Calculated properties

1. C on Si's site near the interface of SiO2 on 4H-SiC(11-20), 2.0 Å into the amorphous SiO2 from interface 2, at a site bonded to 1 C + 3 O: TASK (remark: one site in one model; a metastable level in HSE06; includes a wider rearrangement of the stack; not converged with the cell's size; its depth differs with its charge; the same calculation in HSE06 missed its lab check) Fermi level above the 4H-SiC VBM at which charge states -1 and -2 have equal formation energy 2.16 eV